Calculated properties

rev-vdW-DF2 gives SiBr2I2(ads) → SiBr2I(ads) + I(ads) on Si-terminated tetragonal MoSi2(112) (remark: not checked against measurements; an adsorbate has partly split) an energy change of the surface reaction, each species adsorbed on its own of -0.50 eV.
r²SCAN+rVV10 gives aniline adsorbed on clean RuO2(110) (A = 1.18 nm² per cell) (remark: r2SCAN+rVV10's magnetism here may be an artefact) a d_min(N_molecule–Ru_surface) of 2.20 angstrom, a d_min(H_molecule–O_surface) of 2.05 angstrom and a total Bader charge of the adsorbed molecule of 0.30 e.
RPBE on r²SCAN+rVV10 geometries gives (111)-oriented polar orthorhombic Hf0.5Zr0.5O2 (space group Pca2_1) between short-circuited (0001)-oriented ruthenium electrodes (6 cation planes thick, ordered alloy, hcp Ru strained to fit the film, abrupt single-domain model, polarization counted from cubic fluorite, with Si in place of all the outermost cations at its top interface) (remark: not checked against measurements) a ΔΦ_Bn (mean of top and bottom interfaces, up minus down polarization) of 0.25 eV and an energy asymmetry between the polar states, E(P_up) − E(P_down) of -0.11 J/m^2.
r²SCAN+rVV10 gives the reaction In-O + H2O → In-OH + H-O of one molecule with one In-O bond in In2O3 glass (at one 2.07 Å bond selected for low transition-state and product energies, attacked In coordinated by 5 O, leaving O by 3 In, In–O–In angles of 90° and 143° to the breaking bond) (remark: barely checked against measurements; a learned potential made the glass; other bonds change too; probably about 0.2 eV too low, to judge by coupled cluster on molecules; the search is unsure in glasses with a metal; the attacked bond doesn't fully break; a higher saddle may lie on the way) a transition state energy E_TS (referenced to the free gas and pristine glass) of 0.23 eV.
RPBE//rev-vdW-DF2 predicts that H atom transfer from adsorbed SiH2Cl to the Si-terminated TaSi2(10-12) surface, leaving SiHCl* (remark: not checked against measurements) has an energy change of the surface reaction, each species adsorbed on its own of -0.24 eV.
r2SCAN meta-GGA gives the silicon-carbon pair (Si(C)–C(i)) in cubic diamond (carbon) (charge -2, Cs symmetry, local vibrational mode: the highest of 2, mainly a stretch of C-C) a proportion of the vibrational mode's kinetic energy localised on the carbon of the defect of 0.57, a modal kinetic energy fraction (one C at 1.32 Å from the defect C) of 0.37, a modal kinetic energy fraction (one C at 1.38 Å from the defect C) of 0.04 and a tilt of the defect C atom's oscillation direction away from ⟨100⟩ of 25 deg.
r²SCAN-D4//ωB97X-D3(BJ) predicts that an intermediate of the gas-phase silylation RhCl(CO)2 + Si2Cl6 → Rh(SiCl3)(CO)2 + SiCl4 (singlet, whose only reacting bonds are the old Rh-Cl and the new Rh-Si) (remark: not checked against measurements) has an enthalpy relative to the separated reactants at 298 K of -123.1 kJ/mol.
ωB97M-V/SMD//B3LYP-D4 gives the second transition state in the aqueous oxidation of the Si-Ge bond of SiH(SiH3)2-GeH3 (a cluster model of SiGe) by H2O2 (3 further explicit waters, etchant at 1 mol/L, multistep oxidation; at this point: Ge-O forms, Si-Ge breaks, O-O breaks and 2 H transfers) a Si–Ge(leaving group) Wiberg bond index of 0.61, a central Si atomic charge (IAO) of 0.43 e and a net atomic charge of the leaving Ge from IAO population analysis of 0.06 e.
rev-vdW-DF2 gives one gallium atom incorporated on the silicon sublattice in the outermost plane of the silicon-terminated (011) face of PtSi (lattice constants ordered b < a < c) a vertical offset of Ga above the highest atoms of the clean substrate of 0.13 angstrom, a Ga displacement from the ideal lattice site of 0.13 angstrom, a closest gallium–platinum contact distance of 2.56 angstrom, a closest gallium–silicon contact distance of 2.83 angstrom, a Bader effective charge of Ga of 0.52 e and a largest host-lattice atomic displacement u_max of 0.05 angstrom.
HSE06 hybrid DFT gives interstitial magnesium in 2H-tungsten diselenide in P6_3/mmc (remark: a lower state may be missing; a less sure level; this method missed its lab check) a (+2/+1) level relative to the valence band maximum of 1.07 eV and a (+2/+1) level's depth below the conduction band minimum of 0.45 eV.
r2SCAN meta-GGA predicts that an H atom (neighbours Zn at 1.69 Å (which has 3 O), Zn at 1.81 Å (4 O); nearest O at 2.65 and 2.85 Å) at interstitial H (charge -1; as H on metal; nearest metals Zn at 1.7 Å, Zn at 1.8 Å, In at 3.1 Å, In at 3.4 Å and Zn at 3.7 Å) in a-InGaZnO4 at a low density of 5.24 g/cm³ (remark: such values missed their lab check, which had only other elements; a learned potential made the glass; the structure isn't a minimum in HSE06; usually not the lowest form at this charge; includes a lasting rearrangement of the glass) has a quadrupolar coupling C_Q(²H) of 0.064 MHz and an electric field gradient asymmetry parameter of 0.10.
B2GP-PLYP-D3(BJ)//ωB97X-D3(BJ) gives the gas-phase dissociative ionization e⁻ + Ge(allyl)Me3 → Ge(allyl)Me2⁺ + CH3 + 2 e⁻ (remark: not checked against measurements) a thermochemical threshold E_th(0 K) of 9.40 eV.
LDA + Landauer transport gives the hcp Ru(0001) / about 10 Å of melt-quenched Ti2ON / hcp Ru(0001) junction (the lowest in energy of 3 small samples, listed from the bottom up, close-packed rows parallel) (remark: the same calculation in r2SCAN missed its lab check on sharp joins of pure metals; a learned potential made the glass; the film is partly ordered; its magnetic state is unsure) a specific resistance (resistance × area) of 5.44 fΩ m², a mean electron reflection probability of 90.2 % and a Landauer conductance per unit cross-sectional area of 0.1657 ×10¹⁵ S/m².
BEEF-vdW on rev-vdW-DF2 geometries predicts that an ordered monolayer of the phosphonic acid C11H25O3P (R-PO(OH)2 → RPO3H* + ½ H2, R = undecyl) on bare Cu(100) (4.51 molecules per nm², 2 per cell) (remark: this kind of calculation missed its lab check; such changes were mostly too negative) has a Φ_coated − Φ_uncoated of -0.68 eV.
r²SCAN+rVV10 on rescaled rev-vdW-DF2 geometries predicts that subsurface interstitial N under the ferromagnetic Co(0001) surface (2.1 × 10¹⁴ N atoms/cm², most stable position in the 2.15–4.3 Å depth range) (remark: the same calculation in rev-vdW-DF2 missed its lab check on pure metals) has an E_abs(N) vs. NH3(g) − 3/2 H2(g) (exothermic if < 0) of 1.66 eV and an energy relative to the adsorbed state N* of 0.82 eV.
rev-vdW-DF2 gives the dissociation of adsorbed NH3 into adsorbed NH2 and H on Ir(211) (remark: not checked against measurements) an energy change of the surface reaction, each species adsorbed on its own of -0.61 eV.